Formula	Symmetry	Case	Method	Remark	Result	experimental value
CoB	Pnma	-	PBEsol	-	electronic DOS in a window of about ±0.2 eV centered on the Fermi energy 0.194 states/eV per atom; total-energy difference E − E_Cmcm -26.22 meV per atom	-
Ca2HgO2Cl2	C2/m	-	r²SCAN	-	E_f -2.31 eV/atom	-
Mo3WO8	Pm-3m	-	HSE06	-	G_VRH 178.3 GPa; polycrystalline Young's modulus (Hill) 449.3 GPa; maximum local spin moment 1.423 μ_B; Poisson's ratio (Hill) 0.260; isotropic aggregate V_P 8.065 km s⁻¹; polycrystalline transverse sound velocity 4.593 km s⁻¹	-
1T-SnSe2	P-3m1	+3% uniaxial strain along [11-20]	LDA	without LO-TO splitting	top zone-centre optical mode 238 cm⁻¹	-
HfTaInAl	P4mm	-	PBEsol	-	single-crystal elastic constant C33 204.3 GPa; single-crystal elastic constant C44 88.98 GPa; intraband plasma frequency ω_p (isotropic average) 4.363 eV; ħω_p,ab 4.649 eV; ρ_0λ averaged over transport directions 15.46 10⁻¹⁶ Ω m²; product of resistivity and electron mean free path in the ab plane 13.21 10⁻¹⁶ Ω m²	-
TiIrZn2	F-43m	-	vdW-DF	-	lowest q = 0 optical phonon frequency ν_opt (minus sign if imaginary) 128.2 cm⁻¹	-
CdMg4S2Se3	Imm2, #44	-	r²SCAN	doubtful	hole conductivity effective mass (directional harmonic mean) 0.721 m0	-
Ca2MgH6	P-3m1	-	SCAN	-	m_e* 0.49 m0	-
Mg2Zn2SnPbO8	C2/m, #12	fixed Mg2Zn2SnGeO8 cell	r²SCAN	-	nearest-neighbor distance averaged over all atoms 1.966 Å; average distance from the Pb site to its 6 nearest neighbors 2.125 Å	-
Cs2MgIBr3	Immm, #71	-	r²SCAN	-	average distance between each I atom and its closest neighbour 2.895 Å	-
In4AlSb3As2	Imm2, #44	-	HSEsol	-	calculated band gap E_g 0.56 eV	-
K2HfWO6	Fm-3m, #225	-	PET-MAD-S 1.6 (machine-learned potential)	-	bulk modulus 171 GPa	-
ScAl4N5	I-4m2	-	PBEsol	-	bulk modulus 188 GPa	-
Bi2OTe2	Cmc21, #36	-	r²SCAN	-	volume 29.8 A^3/atom	-
K2BeGeTe4	I-4, #82	+3% isotropic strain within the (001) plane	PBEsol	-	lowest q = 0 optical phonon frequency ν_opt (minus sign if imaginary) 39.81 cm⁻¹; average high-frequency dielectric constant 8.287; directionally averaged long-wavelength refractive index 2.879	-
BaAgS2	P4/mmm, #123	-	MACE-MPA-0 (machine-learned potential)	-	volume 26.6 A^3/atom	-
tin dioxide	C2/m, #12	-	MN15-L	-	calculated band gap E_g 2.70 eV	SnO2 (P42/mnm): band gap = 3.5 eV (n-type electrode)
NbSTe	P3m1	-	PBEsol	-	electronic DOS in a window of about ±0.2 eV centered on the Fermi energy 0.798 states/eV per atom	-
YAu2Ge2	I4/mmm, #139	at 9 GPa	TM	-	electronic DOS in a window of about ±0.2 eV centered on the Fermi energy 0.217 states/eV per atom	-
SrCdZn2Si2	P-3m1	-	HSE06	without LO-TO splitting	top zone-centre optical mode 289 cm⁻¹	-
V2MoO8	Cmm2, #35	uniaxial [001] strain of -2%	r²SCAN	-	largest V–ligand distance in the first coordination shell 2.007 Å; ⟨ε_⊥⟩ 0.242 %	-
RbNbS2	P-6m2	-	MACE-MPA-0+D3(BJ) (machine-learned potential)	-	E_f -1.28 eV/atom	-
LaAu2Sn2	P21/m, #11	-	r²SCAN	-	ρ_calc 10.44 g/cm^3; nearest-neighbor distance averaged over all atoms 2.816 Å; length of lattice vector a 4.683 Å; b 4.695 Å; c lattice constant 11.15 Å; β angle of the conventional unit cell 91.20 °	-
Hg2Mg2Se3Te	P-4m2, #115	+0.8% isotropic strain within the (100) plane	LDA	-	volume 28.0 A^3/atom	-
Sr2AlNbO6	Fm-3m	+2% biaxial strain in the (111) plane	HSE06	-	volume 12.1 A^3/atom	-
TaNbC	P-1	-	PBEsol	-	electronic DOS in a window of about ±0.4 eV centered on the Fermi energy 0.390 states/eV per atom	-
2H-niobium disulfide	P63/mmc, #194	[1-100]–[0001] shear strain: +2.25%	r²SCAN+D3(BJ)	-	electronic DOS in a window of about ±0.2 eV centered on the Fermi energy 0.888 states/eV per atom; strain-induced change in total energy 0.482 meV per atom; shearing stress 0.348 GPa	-
LuPt3B	P4mm, #99	-	PBEsol	without LO-TO splitting	top zone-centre optical mode 647 cm⁻¹	-
InCu	P63/mmc, #194	at 10 GPa	r²SCAN	-	lowest q = 0 optical phonon frequency ν_opt (minus sign if imaginary) 124.8 cm⁻¹	-
CsClI6	R-3m, #166	-	PBEsol	-	lowest q = 0 optical phonon frequency ν_opt (minus sign if imaginary) -72.88 cm⁻¹	-
FrK4Br5	Immm, #71	uniaxial [010] strain of +3.6%	r²SCAN+D3(BJ)	-	lowest q = 0 optical phonon frequency ν_opt (minus sign if imaginary) 23.98 cm⁻¹; average high-frequency dielectric constant 2.464; directionally averaged long-wavelength refractive index 1.570	-
Ca2CuAuN	P4/mmm	-	SevenNet-l3i5 (machine-learned potential)	-	single-crystal elastic constant C44 26.76 GPa; Poisson's ratio (Hill) 0.287; isotropic aggregate V_P 3.964 km s⁻¹; polycrystalline transverse sound velocity 2.166 km s⁻¹; Debye temperature derived from elastic moduli 270.5 K	-